Computed values

- (C4H4N2)(C2Br4) (P21/c): r2SCAN+rVV10 formation energy from the elements 0.14 eV per atom
- La2YZr2Si4 (lanthanum yttrium zirconium silicide) (P21/c): DFT-r2SCAN theoretical energy band gap 0.00 eV